We ran HSE06 with spin–orbit coupling on p-type carriers in Al4CdAs4S (R3m) and found that its Seebeck coefficient at 600 K and a carrier concentration of 1e+18 cm⁻³ is 538 μV K⁻¹, its Seebeck coefficient at 600 K and a carrier concentration of 1e+19 cm⁻³ is 343 μV K⁻¹, its Seebeck coefficient at 600 K and a carrier concentration of 1e+20 cm⁻³ is 178 μV K⁻¹ and its Seebeck coefficient at 600 K and a carrier concentration of 1e+21 cm⁻³ is 80 μV K⁻¹.
We ran r2SCAN with spin–orbit coupling on p-type carriers in ZnBaP2O7 (P-1) (remark: The holes are so heavy that they may hop rather than move in bands, which the calculation assumes) and found that its Seebeck coefficient at 600 K and a carrier concentration of 1e+18 cm⁻³ is 779 μV K⁻¹, its Seebeck coefficient at 600 K and a carrier concentration of 1e+19 cm⁻³ is 581 μV K⁻¹, its Seebeck coefficient at 600 K and a carrier concentration of 1e+20 cm⁻³ is 382 μV K⁻¹ and its Seebeck coefficient at 600 K and a carrier concentration of 1e+21 cm⁻³ is 186 μV K⁻¹.